Relaxed structures from a DFT study of an N vacancy near the interface of pseudomorphic Al0.5Ga0.5N on GaN(0001)

They can include metastable forms and reference structures, such as a clean host or a free molecule. Learned potentials proposed many of the starting structures, and made any amorphous part.

A periodic cell (Al80Ga240N319, charge +1), relaxed in HSE06:
639
Lattice="12.7344 11.0283 0 -12.7344 11.0283 0 0 0 25.6158" pbc="T T T"
N 0.031 1.842 0.72
N -4.778 4.597 0.679
N -1.587 4.594 0.722
N 1.6 4.57 0.677
N 4.764 4.571 0.721
N 0.001 7.342 0.679
N 3.185 7.347 0.723
N 6.36 7.342 0.679
N -6.375 7.36 0.679
N -3.183 7.354 0.724
N -11.125 10.136 0.72
N -7.977 10.131 0.677
N -4.779 10.114 0.723
N -1.596 10.106 0.679
N 1.593 10.108 0.724
N 4.773 10.105 0.679
N 7.961 10.108 0.724
N 11.145 10.112 0.678
N -6.394 12.87 0.721
N -3.197 12.866 0.679
N -0.002 12.867 0.724
N 3.181 12.865 0.68
N 6.372 12.867 0.724
N 9.559 12.866 0.679
N -4.783 15.62 0.678
N -1.591 15.628 0.724
N 1.589 15.625 0.679
N 4.777 15.627 0.724
N -3.182 18.382 0.723
N 0.003 18.39 0.679
N 3.185 18.388 0.722
Ga -3.191 3.675 1.333
Ga -4.783 6.433 1.333
Ga -1.589 6.436 1.347
Ga 1.589 6.431 1.336
Ga 4.776 6.435 1.349
Ga -6.371 9.191 1.336
Ga -3.18 9.193 1.347
Ga -0.005 9.186 1.333
Ga 3.188 9.193 1.347
Ga 6.361 9.185 1.332
Ga 9.555 9.193 1.346
Ga -4.774 11.948 1.349
Ga -1.6 11.944 1.332
Ga 1.595 11.95 1.346
Ga 4.771 11.944 1.332
Ga 7.966 11.949 1.346
Ga 11.142 11.942 1.335
Ga -3.188 14.704 1.333
Ga 0.004 14.708 1.346
Ga 3.178 14.701 1.333
Ga 6.371 14.707 1.346
Ga -4.779 17.459 1.333
Ga -1.585 17.468 1.346
Ga 1.587 17.458 1.334
Ga 4.779 17.464 1.347
Ga -0.006 20.222 1.335
Ga 0 3.681 1.352
Ga 3.176 3.669 1.351
Ga -9.547 9.189 1.352
Ga -7.969 11.945 1.351
Ga -11.126 11.958 1.361
Ga -6.359 14.71 1.352
N -3.186 3.676 3.292
N 0.001 3.678 3.301
N 3.181 3.665 3.292
N -4.78 6.434 3.292
N -1.591 6.434 3.301
N 1.59 6.427 3.292
N 4.775 6.429 3.3
N -9.55 9.193 3.301
N -6.374 9.194 3.292
N -3.185 9.193 3.301
N -0.003 9.187 3.292
N 3.185 9.188 3.301
N 6.365 9.187 3.292
N 9.555 9.193 3.3
N -1.597 11.946 3.292
N 1.592 11.947 3.3
N 4.773 11.945 3.292
N 7.963 11.948 3.3
N 11.146 11.948 3.291
N -11.132 11.955 3.299
N -7.97 11.952 3.292
N -4.78 11.951 3.3
N -6.366 14.706 3.301
N -3.187 14.704 3.292
N 0.001 14.706 3.301
N 3.181 14.704 3.293
N 6.369 14.706 3.301
N -4.778 17.46 3.292
N -1.589 17.465 3.3
N 1.59 17.462 3.293
N 4.776 17.464 3.301
N 0.002 20.223 3.291
Ga -0.005 1.843 3.936
Ga -4.777 4.597 3.934
Ga -1.598 4.597 3.933
Ga 1.585 4.597 3.94
Ga 4.78 4.596 3.937
Ga -6.368 7.352 3.935
Ga -3.187 7.353 3.931
Ga -0.001 7.353 3.934
Ga 3.182 7.352 3.933
Ga 6.368 7.353 3.934
Ga -11.142 10.104 3.936
Ga -7.961 10.104 3.94
Ga -4.777 10.109 3.933
Ga -1.592 10.11 3.933
Ga 1.59 10.108 3.93
Ga 4.776 10.11 3.933
Ga 7.957 10.109 3.93
Ga 11.143 10.111 3.936
Ga -6.364 12.871 3.937
Ga -3.183 12.868 3.934
Ga -0.002 12.866 3.93
Ga 3.184 12.866 3.933
Ga 6.366 12.866 3.929
Ga 9.55 12.868 3.934
Ga -4.771 15.626 3.937
Ga -1.592 15.624 3.93
Ga 1.592 15.623 3.934
Ga 4.773 15.622 3.93
Ga -3.184 18.381 3.931
Ga 0.001 18.381 3.934
Ga 3.182 18.376 3.933
Ga -9.551 12.867 3.957
N 0.001 1.838 5.888
N -4.776 4.596 5.89
N -1.592 4.594 5.889
N 1.593 4.593 5.89
N 4.772 4.593 5.889
N -6.368 7.354 5.89
N -3.185 7.352 5.888
N 0 7.351 5.89
N 3.182 7.35 5.888
N 6.366 7.351 5.889
N -11.143 10.112 5.888
N -7.961 10.112 5.891
N -4.778 10.11 5.889
N -1.593 10.109 5.89
N 1.59 10.108 5.888
N 4.775 10.108 5.889
N 7.958 10.109 5.888
N 11.143 10.111 5.89
N -9.551 12.867 5.899
N -6.371 12.866 5.889
N -3.186 12.867 5.889
N -0.002 12.866 5.888
N 3.183 12.866 5.889
N 6.367 12.866 5.888
N 9.552 12.866 5.889
N -4.777 15.623 5.891
N -1.594 15.624 5.888
N 1.591 15.625 5.89
N 4.774 15.624 5.888
N -3.185 18.38 5.888
N 0 18.383 5.89
N 3.182 18.382 5.889
Ga -3.185 3.676 6.526
Ga -0.002 3.676 6.529
Ga 3.183 3.679 6.534
Ga -4.776 6.434 6.525
Ga -1.594 6.434 6.526
Ga 1.591 6.435 6.527
Ga 4.774 6.434 6.527
Ga -9.552 9.19 6.529
Ga -6.367 9.19 6.528
Ga -3.185 9.19 6.525
Ga -0.001 9.191 6.525
Ga 3.182 9.191 6.525
Ga 6.366 9.191 6.525
Ga 9.549 9.19 6.525
Ga -11.146 11.946 6.534
Ga -7.958 11.947 6.534
Ga -4.776 11.947 6.527
Ga -1.592 11.947 6.525
Ga 1.59 11.947 6.524
Ga 4.775 11.948 6.524
Ga 7.957 11.947 6.524
Ga 11.141 11.947 6.527
Ga -6.368 14.705 6.529
Ga -3.183 14.705 6.526
Ga -0.001 14.704 6.524
Ga 3.183 14.704 6.524
Ga 6.366 14.704 6.524
Ga -4.776 17.462 6.526
Ga -1.593 17.462 6.525
Ga 1.591 17.461 6.526
Ga 4.774 17.461 6.526
Ga -0.001 20.219 6.527
N -3.184 3.676 8.482
N -0.001 3.676 8.485
N 3.183 3.676 8.486
N -4.777 6.434 8.481
N -1.593 6.433 8.484
N 1.591 6.432 8.482
N 4.774 6.432 8.484
N -9.552 9.191 8.485
N -6.369 9.191 8.482
N -3.186 9.19 8.484
N -0.001 9.19 8.481
N 3.182 9.189 8.483
N 6.366 9.19 8.481
N 9.55 9.19 8.483
N -11.144 11.947 8.488
N -7.96 11.948 8.486
N -4.778 11.948 8.484
N -1.594 11.947 8.481
N 1.59 11.947 8.483
N 4.775 11.947 8.481
N 7.958 11.947 8.483
N 11.143 11.948 8.482
N -6.369 14.704 8.485
N -3.185 14.704 8.482
N -0.002 14.704 8.483
N 3.183 14.705 8.481
N 6.366 14.704 8.483
N -4.777 17.461 8.482
N -1.593 17.462 8.483
N 1.591 17.462 8.482
N 4.774 17.462 8.484
N 0 20.22 8.482
Ga -0.003 1.838 9.123
Ga -4.776 4.596 9.116
Ga -1.595 4.595 9.12
Ga 1.591 4.596 9.12
Ga 4.774 4.595 9.123
Ga -6.368 7.353 9.117
Ga -3.186 7.352 9.119
Ga -0.001 7.353 9.117
Ga 3.181 7.352 9.12
Ga 6.367 7.353 9.117
Ga -11.145 10.108 9.123
Ga -7.959 10.109 9.12
Ga -4.778 10.109 9.12
Ga -1.592 10.11 9.116
Ga 1.589 10.109 9.118
Ga 4.775 10.11 9.116
Ga 7.957 10.109 9.119
Ga 11.142 10.11 9.117
Ga -9.551 12.867 9.122
Ga -6.369 12.866 9.123
Ga -3.183 12.867 9.117
Ga -0.002 12.866 9.118
Ga 3.183 12.867 9.115
Ga 6.365 12.866 9.118
Ga 9.55 12.867 9.117
Ga -4.775 15.624 9.118
Ga -1.594 15.623 9.119
Ga 1.592 15.624 9.116
Ga 4.773 15.622 9.118
Ga -3.186 18.38 9.119
Ga 0 18.381 9.117
Ga 3.181 18.379 9.12
N -0.004 1.837 11.081
N -4.775 4.596 11.073
N -1.595 4.593 11.079
N 1.593 4.596 11.076
N 4.771 4.593 11.081
N -6.367 7.354 11.073
N -3.188 7.351 11.079
N 0.001 7.353 11.073
N 3.18 7.35 11.079
N 6.368 7.353 11.073
N -11.146 10.108 11.081
N -7.959 10.111 11.076
N -4.78 10.108 11.079
N -1.591 10.11 11.073
N 1.588 10.107 11.078
N 4.776 10.11 11.072
N 7.955 10.108 11.078
N 11.144 10.111 11.074
N -9.55 12.867 11.077
N -6.372 12.865 11.081
N -3.183 12.867 11.073
N -0.004 12.865 11.078
N 3.184 12.867 11.072
N 6.363 12.865 11.078
N 9.552 12.867 11.073
N -4.775 15.624 11.074
N -1.596 15.622 11.078
N 1.592 15.625 11.073
N 4.771 15.622 11.078
N -3.188 18.379 11.079
N 0.001 18.382 11.073
N 3.18 18.38 11.079
Ga -3.188 3.675 11.717
Ga 0 3.677 11.708
Ga 3.18 3.675 11.72
Ga -4.779 6.432 11.717
Ga -1.592 6.434 11.706
Ga 1.588 6.432 11.718
Ga 4.776 6.435 11.707
Ga -9.55 9.191 11.708
Ga -6.371 9.188 11.718
Ga -3.183 9.191 11.706
Ga -0.004 9.189 11.717
Ga 3.184 9.191 11.706
Ga 6.363 9.189 11.716
Ga 9.551 9.191 11.706
Ga -11.142 11.948 11.709
Ga -7.963 11.946 11.72
Ga -4.775 11.948 11.707
Ga -1.595 11.946 11.716
Ga 1.592 11.948 11.705
Ga 4.772 11.946 11.716
Ga 7.959 11.948 11.706
Ga 11.138 11.946 11.718
Ga -6.366 14.706 11.708
Ga -3.187 14.703 11.717
Ga 0 14.705 11.705
Ga 3.18 14.703 11.716
Ga 6.367 14.705 11.705
Ga -4.779 17.46 11.717
Ga -1.592 17.462 11.706
Ga 1.588 17.46 11.717
Ga 4.776 17.462 11.706
Ga -0.004 20.217 11.718
N -3.215 3.659 13.685
N 0.03 3.694 13.664
N 3.152 3.659 13.688
N -4.807 6.416 13.685
N 1.56 6.415 13.686
N -1.562 6.451 13.661
N 4.805 6.451 13.662
N -9.521 9.209 13.664
N -6.399 9.173 13.686
N -3.154 9.208 13.661
N -0.032 9.173 13.685
N 3.213 9.208 13.661
N 6.336 9.173 13.684
N 9.58 9.208 13.661
N -7.991 11.93 13.688
N -1.623 11.93 13.684
N 4.744 11.93 13.684
N 11.111 11.93 13.686
N -11.113 11.965 13.664
N -4.746 11.965 13.662
N 1.621 11.965 13.66
N 7.989 11.965 13.661
N -6.338 14.722 13.664
N -3.215 14.687 13.685
N 0.029 14.722 13.66
N 3.152 14.687 13.684
N 6.397 14.722 13.66
N -4.807 17.444 13.685
N 1.56 17.444 13.685
N -1.562 17.479 13.661
N 4.805 17.479 13.661
N -0.031 20.201 13.686
Ga 0.001 1.839 14.28
Al -4.778 4.594 14.265
Ga -1.591 4.597 14.279
Al 1.589 4.595 14.267
Ga 4.777 4.597 14.28
Al -6.37 7.351 14.266
Ga -3.183 7.354 14.279
Al -0.003 7.352 14.266
Ga 3.185 7.355 14.279
Al 6.365 7.352 14.265
Ga -11.142 10.111 14.28
Al -7.961 10.109 14.267
Ga -4.774 10.111 14.279
Al -1.594 10.109 14.265
Ga 1.593 10.111 14.278
Al 4.773 10.109 14.265
Ga 7.96 10.111 14.278
Al 11.14 10.108 14.266
Al -9.553 12.866 14.268
Ga -6.366 12.868 14.28
Al -3.185 12.866 14.265
Ga 0.002 12.868 14.278
Al 3.181 12.866 14.265
Ga 6.368 12.868 14.278
Al 9.548 12.866 14.265
Al -4.777 15.623 14.266
Ga -1.59 15.625 14.278
Al 1.589 15.622 14.265
Ga 4.777 15.624 14.278
Ga -3.182 18.382 14.278
Al -0.002 18.379 14.265
Ga 3.185 18.381 14.279
N 0.028 1.855 16.241
N -4.809 4.577 16.163
N -1.564 4.612 16.239
N 1.559 4.576 16.166
N 4.803 4.612 16.241
N -6.401 7.333 16.163
N -0.034 7.334 16.163
N 6.334 7.334 16.163
N -3.156 7.369 16.238
N 3.211 7.369 16.239
N -11.115 10.127 16.241
N -7.992 10.091 16.166
N -4.747 10.126 16.239
N -1.625 10.091 16.163
N 1.62 10.126 16.238
N 4.742 10.091 16.163
N 7.987 10.126 16.238
N 11.109 10.091 16.163
N -9.584 12.848 16.167
N -3.217 12.848 16.163
N 3.15 12.848 16.162
N 9.517 12.848 16.163
N -6.34 12.883 16.241
N 0.028 12.883 16.238
N 6.395 12.883 16.238
N -4.809 15.605 16.163
N -1.564 15.64 16.238
N 1.558 15.605 16.162
N 4.803 15.64 16.238
N -3.156 18.397 16.238
N -0.034 18.362 16.163
N 3.211 18.397 16.239
Ga -3.195 3.671 16.804
Al 0.003 3.68 16.8
Ga 3.173 3.671 16.806
Ga -4.785 6.428 16.805
Al -1.588 6.437 16.8
Ga 1.581 6.43 16.804
Al 4.78 6.438 16.8
Al -9.547 9.192 16.8
Ga -6.376 9.184 16.804
Al -3.179 9.193 16.801
Ga -0.01 9.186 16.805
Al 3.188 9.194 16.801
Ga 6.357 9.186 16.805
Al 9.554 9.193 16.8
Ga -7.969 11.942 16.806
Al -4.77 11.95 16.8
Ga -1.601 11.942 16.805
Ga 4.765 11.942 16.805
Ga 11.131 11.942 16.804
Al -11.139 11.95 16.802
Al 1.596 11.951 16.8
Al 7.962 11.95 16.8
Al -6.362 14.708 16.8
Ga -3.193 14.699 16.804
Al 0.004 14.707 16.8
Ga 3.173 14.699 16.805
Al 6.371 14.707 16.8
Ga -4.785 17.457 16.804
Al -1.588 17.464 16.8
Ga 1.581 17.455 16.804
Al 4.78 17.464 16.8
Ga -0.012 20.212 16.804
N 0.032 3.697 18.697
N -1.559 6.454 18.697
N 4.809 6.454 18.697
N -9.518 9.209 18.697
N -3.15 9.21 18.697
N 3.217 9.21 18.697
N 9.584 9.21 18.697
N -11.109 11.968 18.703
N -4.741 11.967 18.697
N 1.625 11.967 18.696
N 7.992 11.967 18.696
N -6.333 14.725 18.697
N 0.033 14.724 18.696
N 6.4 14.724 18.696
N -1.559 17.481 18.696
N 4.809 17.481 18.697
N -3.217 3.658 18.766
N 3.151 3.658 18.773
N -4.808 6.415 18.766
N 1.559 6.416 18.766
N -6.399 9.172 18.766
N -0.033 9.173 18.766
N 6.335 9.173 18.766
N -7.992 11.93 18.773
N -1.624 11.929 18.766
N 4.743 11.929 18.766
N 11.109 11.929 18.766
N -3.216 14.686 18.766
N 3.151 14.686 18.765
N -4.808 17.444 18.766
N 1.559 17.443 18.766
N -0.033 20.2 18.766
Ga 0.002 1.845 19.327
Al -4.783 4.592 19.332
Ga -1.587 4.602 19.331
Al 1.582 4.596 19.327
Ga 4.786 4.604 19.326
Al -6.373 7.348 19.332
Ga -3.177 7.357 19.332
Al -0.008 7.351 19.332
Ga 3.191 7.359 19.332
Al 6.362 7.351 19.332
Ga -11.137 10.11 19.327
Al -7.965 10.102 19.327
Ga -4.767 10.113 19.332
Al -1.598 10.107 19.332
Ga 1.599 10.115 19.333
Al 4.769 10.107 19.333
Ga 7.966 10.115 19.333
Al 11.135 10.106 19.331
Al -9.558 12.863 19.332
Ga -6.355 12.873 19.326
Al -3.188 12.864 19.332
Ga 0.008 12.871 19.333
Al 3.177 12.863 19.332
Ga 6.374 12.871 19.333
Al 9.542 12.864 19.331
Al -4.779 15.622 19.331
Ga -1.583 15.628 19.332
Al 1.585 15.619 19.332
Ga 4.782 15.627 19.332
Ga -3.176 18.386 19.332
Al -0.007 18.376 19.331
Ga 3.191 18.382 19.331
N -4.812 4.575 21.226
N 1.554 4.577 21.226
N -6.403 7.332 21.227
N -0.036 7.332 21.227
N 6.332 7.332 21.227
N -7.994 10.086 21.226
N -1.628 10.089 21.227
N 4.74 10.089 21.227
N 11.107 10.09 21.227
N -9.587 12.846 21.244
N -3.219 12.847 21.227
N 3.148 12.846 21.226
N 9.514 12.847 21.226
N -4.81 15.604 21.226
N 1.556 15.603 21.226
N -0.036 18.36 21.226
N 0.026 1.857 21.294
N -1.563 4.614 21.296
N 4.807 4.615 21.295
N -3.155 7.371 21.296
N 3.213 7.37 21.297
N -11.114 10.124 21.294
N -4.746 10.128 21.297
N 1.621 10.127 21.296
N 7.989 10.127 21.296
N -6.335 12.885 21.295
N 0.03 12.884 21.296
N 6.397 12.884 21.296
N -1.562 15.641 21.296
N 4.805 15.641 21.296
N -3.153 18.399 21.296
N 3.213 18.398 21.296
Ga 3.173 3.69 21.831
Al -11.154 11.942 21.838
Ga -7.953 11.933 21.831
Ga -3.197 3.671 21.861
Al 0 3.681 21.859
Ga -4.786 6.427 21.862
Al -1.589 6.438 21.863
Ga 1.579 6.434 21.86
Al 4.781 6.442 21.862
Al -9.547 9.189 21.859
Ga -6.374 9.18 21.86
Al -3.178 9.193 21.863
Ga -0.011 9.186 21.862
Al 3.188 9.195 21.863
Ga 6.356 9.186 21.862
Al 9.554 9.193 21.863
Al -4.766 11.95 21.862
Ga -1.601 11.942 21.862
Ga 4.764 11.942 21.862
Ga 11.126 11.941 21.859
Al 1.597 11.951 21.864
Al 7.962 11.951 21.864
Al -6.358 14.711 21.859
Ga -3.192 14.699 21.861
Al 0.005 14.707 21.864
Ga 3.173 14.698 21.862
Al 6.371 14.707 21.864
Ga -4.785 17.458 21.861
Al -1.587 17.464 21.863
Ga 1.581 17.454 21.861
Al 4.78 17.463 21.863
Ga -0.014 20.209 21.858
N -3.218 3.657 23.822
N 0.035 3.696 23.757
N 3.151 3.658 23.823
N -4.811 6.416 23.822
N 1.558 6.409 23.823
N 4.809 6.45 23.761
N -1.558 6.454 23.759
N -9.517 9.213 23.758
N -6.406 9.175 23.823
N -3.151 9.212 23.76
N -0.035 9.169 23.823
N 3.218 9.209 23.76
N 6.333 9.169 23.823
N 9.587 9.212 23.76
N -7.992 11.93 23.823
N -1.628 11.928 23.823
N 4.741 11.927 23.822
N 11.112 11.93 23.822
N -11.114 11.965 23.757
N -4.745 11.97 23.761
N 1.626 11.967 23.76
N 7.995 11.968 23.76
N -6.333 14.725 23.758
N -3.218 14.685 23.822
N 0.035 14.725 23.76
N 3.149 14.685 23.822
N 6.402 14.725 23.76
N -4.81 17.442 23.822
N 1.558 17.443 23.821
N -1.556 17.484 23.76
N 4.81 17.483 23.759
N -0.031 20.202 23.822
Al -9.554 12.866 24.197
Ga -0.006 1.849 24.383
Al -4.781 4.594 24.396
Ga -1.592 4.601 24.385
Al 1.58 4.595 24.393
Ga 4.791 4.603 24.384
Al -6.373 7.35 24.395
Ga -3.18 7.356 24.387
Al -0.005 7.35 24.395
Ga 3.188 7.357 24.386
Al 6.365 7.351 24.395
Ga -11.137 10.101 24.383
Al -7.966 10.101 24.393
Ga -4.77 10.112 24.386
Al -1.596 10.107 24.396
Ga 1.596 10.113 24.387
Al 4.771 10.107 24.396
Ga 7.964 10.113 24.387
Al 11.138 10.108 24.395
Ga -6.353 12.877 24.384
Al -3.186 12.866 24.395
Ga 0.005 12.87 24.387
Al 3.179 12.864 24.396
Ga 6.372 12.87 24.387
Al 9.545 12.866 24.395
Al -4.775 15.624 24.394
Ga -1.585 15.627 24.387
Al 1.588 15.621 24.396
Ga 4.78 15.625 24.387
Ga -3.178 18.385 24.387
Al -0.003 18.378 24.395
Ga 3.188 18.379 24.385
